First-principles data

crystal; symmetry; system; method; remark; result
VNO; P2₁/c, no. 14; -; MS0; -; me* 1.46 m_e
Ti₃SnC; Pm3̄m, no. 221; -; GAM; -; enthalpy of formation -0.4 eV per atom
Cd₃In₃P₃Se₂S; Cm, no. 8; under 1.5 GPa pressure; PBEsol; without LO-TO splitting; highest Γ-point phonon frequency 350 cm⁻¹
Ca₂FeO₃; Immm, no. 71; at the lattice parameters of Sr₂FeO₃; LDA; -; "average DOS within approximately ±0.2 eV of the Fermi level 0.570 states/eV per atom; spin polarization near the Fermi level -81.93 %; maximum spin magnetic moment on a single atom 2.425 μB"
Ti₂MoWGe₄Si₄; C222, no. 21; -; BLYP+SOC; -; computed energy gap 0.0 eV
Li₃EuBi₂S₆; C2/m, no. 12; -; HSE06; -; volume 21 Å³ per atom
Pd₂AuZn₃; P4/mmm, no. 123; under 5 GPa pressure; r2SCAN; -; wavenumber of the lowest-lying optical phonon at the Brillouin zone centre (negative if imaginary) 66.34 cm⁻¹
Sn3GeS2Se6; P3m1; +2.4% uniaxial strain along [1-100]; SevenNet-0+D3(BJ) (machine-learned potential); -; wavenumber of the lowest-lying optical phonon at the Brillouin zone centre (negative if imaginary) 11.37 cm⁻¹
Ba₂Bi₂O₂Te₃; C2/m, no. 12; -; LDA; doubtful; me* 0.24 m_e
wurtzite BP; -; ε_biax = +1.5% in the (112̄0) plane; GFN1-xTB (tight binding); -; wavenumber of the lowest-lying optical phonon at the Brillouin zone centre (negative if imaginary) 194.8 cm⁻¹
wurtzite BeO; P63mc; +2% uniaxial strain along [1-100], other dimensions held; PBEsol; -; "strain energy per atom 3.638 meV/atom; stress along the uniaxial loading direction (positive for tension) 8.369 GPa"
SrAg₂Se₂; P3̄m1, no. 164; -; vdW-DF2; -; computed smallest direct gap 0.358 eV
TaTiAu₈; Cmmm, no. 65; -; r2SCAN; -; wavenumber of the lowest-lying optical phonon at the Brillouin zone centre (negative if imaginary) 46.79 cm⁻¹
TiPtS₃Se; P3m1, no. 156; -; optPBE-vdW; without LO-TO splitting; highest Γ-point phonon frequency 354 cm⁻¹
InAl₃Sb₄; Pmm2, no. 25; ε_[100] = +1.6%, uniaxial; r2SCAN; -; "a 4.503 Å; lattice parameter b 8.866 Å; unit-cell edge length c 6.213 Å; density 4.571 g/cm3; average nearest-neighbor distance 2.693 Å; shortest Al–X distance (X in the first shell) 2.668 Å"
ε-Au₃In; -; ε_[001] = -3%, uniaxial; optB88-vdW; -; computed energy gap 0.0 eV
In₂CN₂O₂; P6₃/mmc, no. 194; -; PBEsol; -; enthalpy of formation -0.7 eV per atom
RbKZrF₆; P312, no. 149; -; PBEsol; -; enthalpy of formation -3.4 eV per atom
NbAsS; Immm, no. 71; -; TM; -; average DOS within approximately ±0.2 eV of the Fermi level 0.779 states/eV per atom
Cs₂Na₂HfTe₄; C222, no. 21; -; rev-vdW-DF2; -; hole conductivity effective mass (directional harmonic mean) 0.865 m_e
Be₄Te₃Se; Amm2, no. 38; (010) plane strained biaxially by +3%, remaining dimensions unchanged; HSE06; without LO-TO splitting; highest Γ-point phonon frequency 500 cm⁻¹
Ga5InN6; P3m1; -; r2SCAN; -; volume 12 Å³ per atom
Zr2TiNi; P4/mmm; -; r2SCAN; -; compression modulus 120 GPa
TlSbF₄; C2, no. 5; (001) plane strained biaxially by +2%, remaining dimensions unchanged; TASK; -; computed energy gap 6.0 eV